First-principles data

With PBEsol, we obtain for SnHfSiO6 (P2) (remark: doubtful: the cell and its end members may not have kept one structure) an excess enthalpy over a mechanical mixture of C222 SnSi2O6 and C222 SnHf2O6 of -2.212 meV/atom.